Calculated properties

With WC, we obtain for thortveitite-type lutetium disilicate a heat of formation of -3.34 eV/atom.
With HSE06, we obtain for tetragonal NiZrHf2 (#123) (remark: doubtful: it includes the strain energy of another functional's geometry) a heat of formation of -0.16 eV/atom.
With vdW-DF-cx, we obtain for tetragonal AlInSc2C (#123) (remark: doubtful: it includes the strain energy of another functional's geometry) a heat of formation of -0.56 eV/atom.
With LDA, we obtain for VRh (P4/mmm) a heat of formation of -0.37 eV/atom.